* Rh10SnPb [C2/m, #12], +1% uniaxial deformation along [100]: GGA-PBEsol lowest zone-centre optic mode frequency (negative when imaginary) 77.67 cm^-1
* Lu2AlSn3O6 [C2/m, #12]: GGA-PBEsol lowest zone-centre optic mode frequency (negative when imaginary) 44.07 cm^-1